When Co5ZnGa4 (P4/mmm) is calculated with DFT (r2SCAN), the logarithmic volume derivative of the magnetic moment is 4.07 and the bulk modulus B is 158 GPa.

When Rb2CrCl5·H2O (Pnma) is calculated with r2SCAN+U, the me* is 6.10 m_0.

We ran DFT (r2SCAN) on Sc4FeZn (C2/c) (remark: elastically unstable) and found that its elastic stiffness constant C46 is -7.1 GPa.

We ran DFT (r2SCAN) on Ba3SrRu2O9 (P-3m1) and found that its me* is 2.20 m_0.

We ran DFT (r2SCAN) on Ce2Ni3Si5 (Ibam) and found that its magnetization M is 0.00 μB/atom.

When NbFeGe (P4/nmm) is calculated with DFT (r2SCAN), the electric field gradient (EFG) Vzz at niobium nuclei is -3.24 ×10²¹ V/m², the quadrupole asymmetry parameter for niobium is 0.00, the magnitude of CQ(Nb) is 25.1 MHz, the frequency of the uppermost Nb NQR line is 4.18 MHz, the electric field gradient (EFG) Vzz at iron nuclei is 3.40 ×10²¹ V/m² and the quadrupole asymmetry parameter for iron is 0.00.

We ran DFT (r2SCAN) on Ba2Ni2Sb2N (C2/m) and found that its electric field gradient (EFG) Vzz at nitrogen nuclei is -1.56 ×10²¹ V/m², its quadrupole asymmetry parameter for nitrogen is 0.55, its magnitude of CQ(N) is 0.771 MHz and its frequency of the uppermost N NQR line is 0.684 MHz.

We ran DFT (r2SCAN) on CeRhSe3 (Pnma) and found that its electron DOS effective mass is 2.8 m_0, its conduction-band effective DOS at 300 K is 1.2e+20 cm^-3, its E(next same-spin CB) − E(lowest CB) is 0.00 eV, its mh* is 0.75 m_0, its hole density-of-states effective mass is 0.82 m_0 and its effective density of states at the valence band edge at 300 K is 1.8e+19 cm^-3.